When monoclinic (P21/c) Hf0.5Zr0.5O2 with Al on 6.25% of the cation sites, Ce on 3.12% of the cation sites and compensating vacancies on 1.56% of the O sites (stress-free, one quasi-random Zr15Hf14Al2CeO63 cell) is calculated with DFT (LDA) (remark: not checked against measurements), the shortest pseudocubic lattice parameter is 5.072 angstrom, the intermediate pseudo-cubic cell parameter is 5.132 angstrom and the longest edge of the pseudocubic cell is 5.225 angstrom. We ran PBE0-D3(BJ) on the gas-phase reaction InMe2(NHEt) → InHMe2 + HN=CHMe (remark: not checked against measurements) and found that its ΔH_rxn at 298 K is 113.4 kJ mol⁻¹ and its reaction entropy at a temperature of 298 K and a pressure of 1 bar is 158 J/(mol K).